Simulation summary

TiCl4(ads) + AlCl3(ads) → AlCl4(ads) + TiCl3(ads) on Al-terminated γ-TiAl(110) by optB88-vdW//rev-vdW-DF2 (remark: the same calculation in rev-vdW-DF2 missed its lab check; close to its periodic image, so may depend on the cell's size) → activation barrier from the separately adsorbed reactants 0.95 eV
O vacancy at the 180° domain wall on (010) in polar orthorhombic (Pca2₁) HfO2, with the tetragonal pattern reversed and the polar layers in register, which is locally Pbca, at +1% biaxial strain across the polar axis, charge 0, defect at (0.25, 0.75, 0.25) of the non-polar parent's cell, 3-fold O site, one defect per 53 Å² of wall by PBEsol on r2SCAN+rVV10 geometries (remark: not checked against measurements) → binding energy to the wall (positive if they attract) 0.013 eV, size of its energy difference between the two domains 0.000 eV
BPSG oxide with atomic ratios B/Si = 3/14 and P/Si = 2/14 (simulation cell Si28B6P4O75), reaction P=O + HF → P(F)-OH of one molecule with one P=O bond, at one 1.46 Å bond picked for a low transition state and for a low product, with the attacked P bonded to 4 O, and the double bond's O to 1 P, with the molecule beside it, before it reacts by r2SCAN+rVV10 (remark: the glass is a bond-switching model) → distance from the attacked P to the double bond's O 1.46 Å, distance from the attacked P to the molecule's F 2.87 Å, distance from the molecule's F to the transferred H 1.00 Å, distance from the double bond's O to the transferred H 2.29 Å
hydroxylated α-Al2O3(0001) surface (15.3 bridging OH nm⁻²), reaction O-H* + SiMe3(NMe2) → O-SiMe3* + HNMe2 (first ligand exchange), 1.37 nm² surface cell by ωB97M-V//r2SCAN+rVV10 (remark: r2SCAN+rVV10 missed its lab check on barriers; a higher saddle may lie on the way; a lower path may exist; no saddle was found; the by-product is still bonded) → activation barrier (from the adsorbed state) 1.99 eV
CH3C(C)CH2 on the (10-15) surface of ruthenium by r2SCAN+rVV10//rev-vdW-DF2 (remark: the same calculation in rev-vdW-DF2 missed its lab check) → formation energy (against CH4(g) and H2(g)) 2.34 eV
amorphous gallium zinc oxide with an atomic Ga:Zn ratio of 1:5, O atom (neighbours Ga at 1.85 Å (which has 4 O), Zn at 1.90 Å (4 O), Zn at 1.92 Å (3 O); 2.45 Å from the defect) at interstitial H (charge 0; as H on metal; nearest metals Zn at 1.6 Å, Zn at 1.7 Å, Zn at 2.6 Å, Zn at 2.7 Å and Ga at 3.3 Å) by HSE06 on r2SCAN geometries (remark: a learned potential made the glass; the structure isn't a minimum in HSE06; this form is never the stable one in HSE06) → isotropic ¹⁷O hyperfine coupling -10.8 MHz, principal ¹⁷O hyperfine value (smallest in size) 8.1 MHz, principal ¹⁷O hyperfine value (middle in size) 8.4 MHz, principal ¹⁷O hyperfine value (largest in size) -49.0 MHz
substitutional F on the O site in amorphous Ga-Zn-O (Ga:Zn = 1:2), on the site of a host O formerly bound to Zn (1.90 Å), Zn (1.92 Å), Zn (1.95 Å) and Zn (2.04 Å) by HISS (remark: a learned potential made the glass; not checked against measurements; one site in one model; the ion has left its site, so it's more like an interstitial near a neutral vacancy) → transition level below conduction band (+1/-1) -0.07 eV
a-InGaZnO (In:Ga:Zn = 1:1:2), Zn atom (bonded to 4 O; 3.74 Å from the defect) at interstitial H (charge +1; as a hydroxyl; nearest metals In at 2.5 Å, In at 2.6 Å, Zn at 2.7 Å, In at 2.8 Å and Zn at 2.8 Å) by DFT (r2SCAN) (remark: such values missed their lab check; a learned potential made the glass; the sign means little, as η is near 1) → quadrupole coupling C_Q of ⁶⁷Zn 18.5 MHz, field-gradient asymmetry η 0.91